Calculated properties

GGA-PBE predicts that intermetallic CoFe2Pt [P4/mmm, No. 123] (with the lattice vectors of RuFe2Pt) has a density of states within about 0.4 eV of the Fermi level of 1.040 states/eV per atom and a largest spin moment on one atom of 2.859 μB.

DFT-LDA predicts that chromium iron arsenide (CrFeAs2) [P-3m1, No. 164] (biaxially strained by +1.5% in the (0001) plane) has a net magnetic moment of 0.61 μB per atom.